Simulation summary

rev-vdW-DF2//r²SCAN+rVV10 run on clean Si(111)-2×2 with adatoms, reaction SiH3Cl(g) → SiH3* + Cl* (dissociative adsorption; SiH3 goes to the Si rest atom and Cl to the Si adatom) at an adatom and the nearest rest atom (bare Si and bare Si), simulation box cross-sectional area: 1.54 nm2 (remark: r2SCAN+rVV10 missed its lab check on barriers) finished: energy barrier relative to the adsorbed reactants = 0.14 eV, transition-state energy relative to the separated reactants = -0.26 eV, reverse activation energy = 1.70 eV, effective activation barrier E_eff (maximum height of any state above any preceding state) = 0.14 eV
hybrid DFT (HSE06) run on O interstitial in amorphous In-Zn-O (In:Zn = 2:1), at a site where it rests at charge 0 as a peroxide ion, with O bonded to In at 2.07 Å, In at 2.37 Å, and O bonded to Zn at 2.02 Å, In at 2.26 Å, In at 2.28 Å, Fermi level at the conduction band minimum, against ½O2 (remark: a learned potential made the glass; not checked against measurements, and a related check on crystals missed; one site in one model; includes a lasting rearrangement of the glass) finished: E_form, charge state -2 = -0.57 eV
harmonic transition-state theory on r²SCAN+rVV10//rev-vdW-DF2 run on surface reaction Si(CH3)2(OC(CH3)(CHC(CH3)(O)))(ads) → acac(ads) + Si(CH3)2(ads) on Co(0001), acac: acetylacetonate (remark: the same calculation in rev-vdW-DF2 missed its lab check on barriers; its magnetic state may differ from rev-vdW-DF2's) finished: base-10 logarithm of the forward reaction rate constant in s⁻¹ at 200 °C = 3.1, base-10 logarithm of the forward reaction rate constant in s⁻¹ at 300 °C = 5.0, base-10 logarithm of the forward reaction rate constant in s⁻¹ at 400 °C = 6.2, log10 of the reverse rate constant in s⁻¹ at 300 °C, per site at unit coverages = 5.1
one-shot HSE06 on r²SCAN+rVV10 orbitals and geometries run on unsupported (-101) nanosheet comprising 8 cationic layers of m-HfO2 (P21/c), -1.5% in-plane biaxial strain, unpassivated (remark: not checked against measurements; the k-mesh can miss a band edge) finished: bulk-referenced electron affinity (average of the two surfaces) = 2.00 eV
RPBE-D3//r²SCAN+rVV10 run on Ga(NMe2)3 adsorbed on hydroxylated β-Ga2O3(010), with 5.8 terminal OH and 5.8 bridging OH per nm², not dissociated, surface concentration 0.73E14 cm-2 (remark: not checked against measurements; counts from the monomer, though the vapour can be largely dimers; at best metastable, as a reacted form is lower in r2SCAN+rVV10) finished: E_slab+ads − E_slab − E_ads,free = -1.58 eV
DFT (r2SCAN) run on amorphous indium gallium zinc oxide with an atomic ratio of In:Ga:Zn = 3:1:2, O atom (bonded to 1 In and 2 Ga; 3.11 Å from the defect) at an O vacancy holding one H (charge +1; as H on metal; the missing O was bonded to 1 In, 1 Ga and 2 Zn; nearest metals Zn at 2.0 Å, Zn at 2.0 Å, In at 2.5 Å, Ga at 2.9 Å and Ga at 3.2 Å) (remark: not checked against measurements; a learned potential made the glass; without the cell's charged background, about 0.2 eV higher per unit of positive charge; with the core hole its sign may differ) finished: ΔEB(O 1s, initial state) with respect to the pristine-film O average = 0.14 eV, defect-induced initial-state shift in the O 1s binding energy of the same atom = -0.12 eV
CCSD(T)//ωB97X-D3(BJ) run on gas-phase dissociative ionization e⁻ + ZrCl(OMe)2 → ZrCl(OMe)⁺ + OCH3 + 2 e⁻ (remark: not checked against measurements) finished: Eth (thermochemical, 0 K) = 11.82 eV
r²SCAN-D4//ωB97X-D3(BJ) run on product-side complex on the gas-phase ligand-exchange pathway from HfF4 + AlI3 to HfF3I + AlFI2, 2S+1 = 1 (remark: not checked against measurements) finished: enthalpy at 298 K with respect to the infinitely separated reactants = -139.1 kJ mol⁻¹
r²SCAN+rVV10 run on cubic rocksalt (B1) Al0.75Sc0.25N with calcium and zirconium substituting 4.17% and 4.17% of the cations, respectively, 0 GPa, Al32Sc12Zr2Ca2N48 quasirandom supercell, single configuration (remark: this method missed its lab check) finished: relative energy with respect to the wurtzite phase = 147.1 meV per formula unit
DFT (r2SCAN) run on hexagonal Ru (P63/mmc, #194), cleavage through a sheet of Si on Ru sites in the (0001) plane, 3.95 Si atoms/nm² (1 per 4 primitive surface cells), charge-neutral supercell, cleaved between atomic layers 2.13 Å apart finished: ideal work of separation (rigid, fully separated) = 5.186 J/m2
LC-ωPBE-D3(BJ)/SMD//B3LYP-D4 run on aqueous reaction Sn(OH)3-OSi(OH)3 + HF (Sn–O cleavage, Sn silicate cluster model), 3 additional explicit H₂O, etchant at 1 mol L⁻¹, path starting with binding of the new group at the metal center (remark: this method missed its lab check; the metal has fewer neighbors than in many solids, so may react far more easily than its film; the metal may hold too few waters; ωB97M-V's barriers on metals are below measured ones; forms with a further bridge, which can be much lower, were left out) finished: maximum Gibbs energy rise from the reactants or any on- or off-path minimum to a later transition state at 25 °C = 48.5 kJ mol⁻¹, base-10 logarithm of the per-bond Eyring rate in s⁻¹ at 25 °C and an etchant concentration of 1 mol L⁻¹ = 4.3
PBEsol on rescaled r²SCAN geometries run on tetragonal MoSi2 (I4/mmm, #139), free-standing 1.13 nm thick (110) film, slab of 5 atomic layers, ordered O adlayer (5.6 atoms/nm²) on the top surface finished: DOS at EF per conductor atom = 0.294 states/(eV atom)
RPBE-D3//r²SCAN+rVV10 run on Hf(OMe)4 adsorbed on amorphous Si2N2O with 1.7 NH2, 3.4 OH and 3.4 NH per nm², coverage 0.85 per nm², intact (remark: not checked against measurements; one small patch, and a learned potential made the glass; counts from the monomer, though the vapour can be largely dimers; the surface is metastable, as it has a lower form) finished: E_slab+ads − E_slab − E_ads,free = -1.33 eV
optB88-vdW//rev-vdW-DF2 run on surface decomposition of SiBrCl2* to SiCl2* + Br* on the Si termination of Mo5Si3(110) (remark: not checked against measurements) finished: energy of reaction with all species adsorbed separately = -0.98 eV
DFT (r2SCAN) run on amorphous InGaZnO4 (a-InGaZnO4), Ga atom (bonded to 4 O; 2.98 Å from the defect) at an O vacancy holding one H (charge -1; as H on metal; the missing O was bonded to 1 In, 1 Ga and 1 Zn; nearest metals Zn at 2.0 Å, In at 2.1 Å, Ga at 2.2 Å, Ga at 2.6 Å and Ga at 2.9 Å) (remark: such values missed their lab check; a learned potential made the glass; it may ionize in a larger cell; metals trap two of the electrons, and in HSE06 such forms are almost never as stable as charge +1) finished: gallium-71 quadrupolar coupling C_Q = 12.5 MHz, quadrupole asymmetry parameter η = 0.37
HSE06 on r²SCAN+rVV10 geometries run on w-AlN:La with La at 8.33% of cation sites, (0001) film biaxially strained by -2%, one Al44La4N48 SQS, P reversal in 48 f.u., lowest path found, path unconstrained (remark: not checked against measurements) finished: ferroelectric switching barrier = 52.6 meV per formula unit
ωB97M-V//ωB97X-D3(BJ) run on gas-phase dissociative ionization e⁻ + GaCl2(NEt2) → GaCl2 + NEt2⁺ (rearranged) + 2 e⁻ (remark: not checked against measurements) finished: Eth (thermochemical, 0 K) = 8.20 eV
hybrid DFT (HSE06) run on YAG (Y3Al5O12) (Ia-3d, #230), Na(Al), site 16a, first shell 6 × O at 1.92 Å on average, μi = μi(elemental) (remark: not checked against measurements) finished: charge-state 0 formation energy (EF at the VB maximum) = 9.67 eV
r²SCAN+rVV10 run on wurtzite Zn0.67Mg0.33O with Ge on 2.08% of the cation sites and compensating vacancies on 2.08% of the cation sites, stress-free, one quasi-random Zn30Mg16GeO48 cell (remark: not checked against measurements) finished: lattice constant a = 3.244 Å, c = 5.149 Å
DFT (r2SCAN) run on polar orthorhombic (Pca21) HfO2 with V on 3.12% of the cation sites and N on 1.56% of the anion sites, stress-free, one quasi-random Hf31VO63N cell, lowest unconstrained path found for polarization reversal in 32 formula units (remark: not checked against measurements) finished: ferroelectric switching barrier = 66.1 meV per formula unit
scalar-relativistic r²SCAN run on an isolated pair of neutral Ti and Cu atoms, lowest electronic state found, head-on collision, by centre-of-mass energy (remark: not checked against measurements; r2SCAN's free Ti atom has a configuration that isn't the lowest in CCSD(T)) finished: closest-approach distance at 1 eV = 1.719 Å, closest-approach distance at 3 eV = 1.599 Å, closest-approach distance at 10 eV = 1.391 Å, closest-approach distance at 30 eV = 1.176 Å, closest-approach distance at 100 eV = 0.931 Å, closest-approach distance at 300 eV = 0.711 Å
ωB97M-V//r²SCAN+rVV10 run on amorphous SiO2 surface with 4.1 OH nm⁻², etch step (*O)2Si(OH)2 + H2O(g) + H2O(g) → (*O)Si(OH)3 + *OH + H2O(g) (H2O breaking the Si-O back bond, with a second H2O as the proton's relay), initial first coordination shell of one Si: four O neighbors at 1.60, 1.63, 1.64, 1.64 Å, in-plane cell area 1.45 nm² (remark: not checked against measurements; one patch of a glass that a learned potential made; one site of one small amorphous model; the surface is metastable, as it has a lower form) finished: co-adsorption energy of both molecules before reaction (negative if bound) = -1.24 eV
ωB97M-V//ωB97X-D3(BJ) run on O atom loss from gas-phase IrO2F⁻ to give IrOF⁻ (remark: not checked against measurements) finished: dissociation energy (T = 0 K) = 4.33 eV
RPBE//rev-vdW-DF2 run on elementary step Ti(HCl)NCl3* → TiNCl3* + HCl* on TiN(100) with mixed N/Ti termination (remark: freeing the products takes more than this barrier; only an estimate, as no saddle converged; a reactant or product has no intact minimum) finished: activation barrier relative to the adsorbed reactant = 0.00 eV
DD-r²SCAN run on 3C-SiC (F-43m), Cu on Si's site, in its lowest form at each charge (remark: not checked against measurements) finished: isotropic elastic dipole in charge state 0 (positive for lattice expansion) = 4.8 eV
ωB97M-V//ωB97X-D3(BJ) run on the gas-phase dissociation BF3(thf)⁺ (in loosely held pieces) → BF3 + THF⁺, thf: tetrahydrofuran (remark: not checked against measurements) finished: dissociation energy (T = 0 K) = 0.17 eV
r²SCAN-D4//ωB97X-D3(BJ) run on gas-phase dissociative electron attachment e⁻ + W(SiMe3)F5 → WF5 + SiMe3⁻ (remark: not checked against measurements) finished: Eth (thermochemical, 0 K) = 1.34 eV
PBE0-D3(BJ)//ωB97X-D3(BJ) run on gas-phase dissociative electron attachment e⁻ + HfCp2Br2 → HfCpBr2⁻ + Cp (remark: not checked against measurements; a ground state's spin is unsure) finished: Eth (thermochemical, 0 K) = 3.13 eV
r²SCAN + a Boltzmann size-effect model run on ZrIr (Cmcm), (101) top surface, current in that plane and perpendicular to [10-1], single crystal with fully diffuse surfaces (remark: not checked against measurements; its bulk resistivity comes from a calculation that missed its lab check) finished: thin-film resistivity at 295 K and 5 nm thickness = 95.8 μΩ cm, thin-film resistivity at 295 K and 10 nm thickness = 70.9 μΩ cm, thin-film resistivity at 295 K and 20 nm thickness = 56.6 μΩ cm
B3LYP-D4/C-PCM run on transition state 2 of the Si(OH)3-OSi(OH)3 + HF2⁻ reaction in aqueous solution (Si–O scission, cluster model of SiO2), 6 further explicit waters, etchant at 1 mol/L, associative path; at this point: Si-O breaks and H transfer finished: length of the Si–O bond to the leaving group = 1.940 Å, magnitude of the imaginary wavenumber = 489 1/cm
r²SCAN+rVV10 run on Cu(100) with 1.0 F per nm² on its terrace, etch step *CuF + *F → CuF2(g) (the Cu is an adatom, and takes F from the terrace), 1.01 nm² cell finished: Bader charge of the reacting F at the TS = -0.73 e
LAK on r²SCAN geometries run on a-InGaO (In:Ga = 1:1), In atom (bonded to 5 O and 1 H; to 6 O without the defect; 1.92 Å from the defect) at an O vacancy holding one H (charge +1; as H on metal; the missing O was bonded to 1 In and 3 Ga; nearest metals Ga at 1.8 Å, In at 2.0 Å, Ga at 2.5 Å, Ga at 2.7 Å and Ga at 3.0 Å) (remark: such values missed their lab check, which had only other elements; a learned potential made the glass) finished: ¹¹⁵In quadrupole coupling C_Q (eQV_zz/h) = -252 MHz